Crystal & System & Method & Remark & C_Q (e²qQ/h) of ¹⁷O [MHz] \\
\hline
InGaZnO4 quenched into the amorphous state at 3 K ps⁻¹ & O atom (bonded to 1 Ga and 2 Zn; 3.66 Å from the defect) at an O vacancy (charge +2; the missing O was bonded to 1 In, 1 Ga and 2 Zn; nearest metals Ga at 1.9 Å, In at 2.1 Å, Zn at 2.5 Å, Zn at 2.5 Å and In at 3.7 Å) & LAK on r2SCAN geometries & such values missed their lab check; a learned potential made the glass & 4.96 \\